First-principles data

Within r²SCAN+SOC, Be₄Zn₄S₇Se (space group P3m1) is found to have an electron effective mass m* of 0.41 m_e.
Within MGGAC, NaLiNb₂O₄ (space group P6̄m2) (2 + 2 superlattice) is found to have an electron effective mass m* of 1.75 m_e.